DFT results

Formula, Space group, Case, Method, Remark, Result
moly disilicide (MoSi2), "I4/mmm, #139", "cleavage through a sheet of Co on Mo sites in the (001) plane, C11b structure, Co sheet of 2.44 nm⁻² or 1 per 4 primitive surface cells, uncharged cell, fracture plane between atomic layers spaced 1.33 Å, Si outermost on each face", r2SCAN+rVV10 on r2SCAN geometries, not checked against measurements, "change in rigid work of separation per Co atom relative to the pure crystal -1.34 eV; σ_max of the rigid traction–separation curve (estimated at the r²SCAN peak position) 34.3 GPa; relative shift of the maximum traction from the pure-crystal value, estimated at the opening of maximum traction in r2SCAN -5.6 %"
monoclinic zirconium(IV) oxide, -, "C interstitial, total spin moment of 0 μB in the +4 charge state and 1 μB in the +3 charge state, with a metastable structure in the +4 charge state", DFT-r2SCAN, "one charge is never the lowest (negative U); such barriers missed their lab check, and real ones can be far lower", "E_b (Marcus), electron capture, q = +4 0.01 eV"
hydroxyl-terminated α-Al2O3(0001) at a bridging OH coverage of 15.3 nm⁻², -, "Co atom (in C5H5Co; bonded to 5 C, and to 3 O of the surface) of the adsorbed product of the step O-H* + CoCp2 → O-Co(C5H5)* + CpH, coverage 0.73 × 10¹⁴ cm⁻²", r2SCAN on r2SCAN+rVV10 geometries, "the program warned about the relaxation's electronic state; the product may have lower forms; less sure, as electrons probably drifted into a level that the hole pulls down", "final-state Bader charge of Co, including the core-hole charge 0.99 e; site-resolved Co spin moment after core-hole creation 1.42 Bohr magnetons; screening electrons gained by the adsorbate with the core hole (Bader count, which overstates charge transfer) 0.60"
wurtzite GaN, P63mc, "Al on Ga's site next to P on N's site, net spin 1 μB at charge +1 and 0 μB at charge 0", DD-r2SCAN, the pair isn't bound at some charges, (+/0) donor level above the valence band 0.39 eV; (+/0) donor level below the conduction band 3.30 eV
SiH4* dissociating to SiH3* + H* on Ru(0001) at 3.1 Me-amd/nm², -, "1.59 nm² cell, Me-amd: N,N'-dimethylacetamidinate", harmonic transition-state theory on RPBE//rev-vdW-DF2, an adsorbed state may be short-lived; it may split as it lands, base-10 logarithm of the forward reaction rate constant in s⁻¹ at 200 °C 12.9; base-10 logarithm of the forward reaction rate constant in s⁻¹ at 300 °C 12.9; base-10 logarithm of the forward reaction rate constant in s⁻¹ at 400 °C 12.9
transition structure for formation of WHCl4 and GeH3Cl via gas-phase ligand exchange of WCl5 with GeH4, -, doublet PES, ωB97X-D3(BJ), -, W-Cl distance (breaking bond) 2.48 angstrom; MBO of the breaking W–Cl bond 0.61; Ge-H distance (breaking bond) 1.86 angstrom; MBO of the breaking Ge–H bond 0.30; forming W–H bond length 1.76 angstrom; Mayer bond order (MBO) of the W–H bond being formed 0.59
bare (100) face of TiN, -, "C atom (in C4H10N; bonded to N and 3 C) of the adsorbed product of the step SiH2(NHtBu)2 → SiH2(NHtBu)* + NHtBu*, coverage 0.86 × 10¹⁴ cm⁻²", RPBE ΔSCF on r2SCAN+rVV10 geometries, not checked against measurements; the program warned about the relaxation's electronic state; the product may have lower forms; the hole is probably overscreened in this small cell, "core-level C 1s binding-energy shift (relative to C bonded to N and 3 C in gaseous SiH2(NHtBu)2, after adding the adsorbate-free surface's work function) -1.78 eV"
cassiterite (tin(IV) oxide), -, "Hg at the Sn position, total magnetization (μB): 1 for q = -1, 0 for q = -2", DFT-r2SCAN, "such barriers missed their lab check, and real ones can be far lower", "classical barrier to electron trapping by the defect in charge state -1, from configuration-coordinate curves 0.09 eV; E_b (Marcus), electron capture, q = -1 0.09 eV; activation barrier for capture of a hole at charge -2, Marcus model 0.29 eV"
bixbyite yttrium sesquioxide, -, "pair made of an O vacancy defect and the H interstitial, charge -1, C1 symmetry, local vibrational mode: the 2nd highest of 3", HSE06 at r2SCAN's lattice, -, harm. freq. 1123 cm-1
amorphous InGaO_x (In/Ga = 2/1), -, "O atom (neighbours Ga at 1.94 Å (which has 5 O), Ga at 2.07 Å (5 O), In at 2.08 Å (5 O), In at 2.36 Å (6 O)), defect-free, melt-quenched sample 4, broadened by 1 eV, energy scale aligned to the experimental peak of ZnO", r2SCAN with half a core hole, such values missed their lab check; a learned potential made the glass, "oxygen K-edge XAS onset (0.25 Mb cross-section threshold) 531.84 eV; E_centroid (O K-edge XAS, 528–548 eV) 538.94 eV; 1st peak energy in O K-XANES (of 3 peaks) 534.8 eV; O K-edge absorption peak energy (2nd of 3 peaks) 537.2 eV; O K-edge XAS peak energy E_peak (3rd of 3) 541.1 eV"
AbbA CbA-stacked HfSSe/GaSe heterobilayer with HfSSe on top (S-Hf-Se from the bottom), -, "stacking notation starts at the bottom, capitals mark anions, common in-plane lattice imposed on the layers", DFT (LDA), not checked against measurements, calculated bandgap energy 0.6 eV
aminated monoclinic-phase HfO2(001) surface with 3.8 nm⁻² bridging NH2 plus 3.8 nm⁻² bridging OH, -, "band of the symmetric N-H stretch of weakly hydrogen-bonded NH2 bonded to two Hf (one mode per cell) at the reacting site after the step N-H* + MoO2Cl2 → N-MoO2Cl* + HCl, cell area 1.1 nm²", DFT-PBEsol, the product may have lower forms, ⟨d⟩ of the stretching bonds 1.028 angstrom
Si3H8 on the Si-terminated tetragonal WSi2(112) surface at an initial F coverage of 14.5 atoms/nm², -, surface cell area 1.24 nm², RPBE//rev-vdW-DF2, the same calculation in rev-vdW-DF2 missed its lab check on clean surfaces; the surface itself rearranges; the layer rearranges into a lower form than its reference; the layer has a lower arrangement that the search missed; may include a further rebuilding of the surface, E_ads (negative if bound) 0.30 eV; ΔE_ads relative to the clean surface (positive = weaker adsorption) 0.02 eV
"bare CoSi2(111), ending in a Si-Co-Si trilayer", -, "ordered monolayer of the thiol C12H26S (R-SH → RS* + ½ H2, R = dodecyl), 3.28 molecules per square nanometre, with 2 in the computational cell", optB88-vdW on rev-vdW-DF2 geometries, not checked against measurements; noisy by about 0.05 eV, substrate work function before coating 5.32 eV
pentatitanium trisilicide (Ti5Si3), "P63/mcm, #193", Br trapped at a vacancy of Si, DFT-r2SCAN, not checked against measurements, log10 of the vacancy-to-host-atom ratio at which half of the bromine is trapped at 100 °C -28.3; log10 of the vacancy-to-host-atom ratio at which half of the bromine is trapped at 400 °C -16.2; log10 of the vacancy-to-host-atom ratio at which half of the bromine is trapped at 800 °C -10.6
"Hf(NMe2)4 adsorbed on fluorinated bixbyite In2O3(111), with 10.1 F per nm²", -, "non-dissociative adsorption, θ = 0.56 nm⁻²", rev-vdW-DF2//r2SCAN+rVV10, "not checked against measurements; the gap nearly closes, so it's sensitive to the cell and method; one of several forms of this termination; a bond of the surface opens", adsorption energy E_ads (negative = exothermic) -2.77 eV
the gas-phase reaction LaCp2H → LaCp2 + H, -, -, a collision-limit estimate on ωB97M-V//PBE0-D3(BJ), not checked against measurements, "upper-bound log10 k(p→∞) at 200 °C, with k in s⁻¹ -16.0; upper-bound log10 k(p→∞) at 300 °C, with k in s⁻¹ -10.3; upper-bound log10 k(p→∞) at 400 °C, with k in s⁻¹ -6.2"
InN (P63mc) with C on 6.25% of the In sites (2.0×10²¹ cm⁻³), -, "periodic array of neutral dopants, at the undoped r2SCAN lattice, site symmetry m, no spin-orbit coupling", DFT-r2SCAN, "the same calculation in HSE06 missed its lab check; the host is distorted throughout the cell; the mass is rough, as the band is strongly mixed", electron effective mass from the plasma frequency 0.674 m_e; Drude plasma frequency 2.03 eV
amorphous InGaO_x (In/Ga = 1/1), -, "108 O atoms, quenched sample no. 6, free of defects", DFT-r2SCAN, not checked against measurements; a learned potential made the glass, "atom-to-atom spread (1σ) of the initial-state O 1s shift 0.34 eV; min. O 1s ΔE_B (initial state, vs. mean) -0.80 eV; highest O 1s binding energy shift from the atoms' average in the initial-state approximation 1.14 eV"
"initially bare 4H-SiC(11-20), after adsorbing 3.7 S per nm²", -, 1.07 nm² cell, r2SCAN+rVV10, from a provisional projection, "initial mean ICOHP of intact Si–C backbonds, surface Si later bonded to 1 added S -8.52 eV; bond-averaged ICOHP for intact back bonds from surface Si with 1 added S to neighboring C, after modification -7.17 eV"
non-crystalline SiBCN with 8 atom % H (represented by Si28B24N54C8H10), -, "reaction B-C + CH3OH → B-OCH3 + H-C of one molecule with one B-C bond, at one 1.55 Å bond picked as typical, with the attacked B bonded to 2 N and 1 C, and the leaving C to 2 B and 2 Si at angles of 99°, 111° and 118° to the bond, at the transition state", r2SCAN+rVV10, the glass is a bond-switching model, Bader charge on B at the site of attack 2.26 e; atoms-in-molecules (AIM) net charge of the leaving carbon -2.48 e; QTAIM charge of the molecule's O atom -1.28 e; net atomic charge of the transferred H from Bader analysis 0.37 e
Zr-doped Σ3 (112)[1-10] symmetric tilt grain boundary of fcc Al, -, "lowest-energy site, one solute atom per 0.78 nm²", DFT-r2SCAN, may depend on the cell's size, nearest Al neighbor distance of the Zr solute 2.85 angstrom; QTAIM charge of the Zr solute 0.91 e; Voronoi volume V_V of solute Zr 17.8 Å3
amorphous GaZnO_x (Ga/Zn = 2/1), -, "Ga atom (bonded to 4 O; 3.55 Å from the defect) at an O vacancy holding two H (charge +2; as one H on metal and a hydroxyl; the missing O was bonded to 2 Ga and 1 Zn; nearest metals Ga at 1.7 Å, Zn at 2.0 Å, Ga at 2.5 Å, Zn at 2.9 Å and Ga at 3.1 Å)", HSE06 on r2SCAN geometries, such values missed their lab check; a learned potential made the glass; includes a lasting rearrangement of the glass, ⁷¹Ga quadrupolar coupling constant C_Q 10.2 MHz
amorphous InGaZnO4 with 6.9 OH/nm², -, "band of the bend of OH bonded to Ga and In (the higher in wavenumber of 2 such; one mode per cell) at the reacting site before the step O-ZrCl3* + H2O → O-ZrCl2(OH)* + HCl (earlier: ZrCl4 binds at O-H and loses Cl as HCl), cell area 1.2 nm²", r2SCAN+rVV10, "not checked against measurements; one small patch, and a learned potential made the glass; other bonds also changed, which the equation doesn't show", IR band intensity per simulation cell (electric field along the surface normal) 7.9 km/mol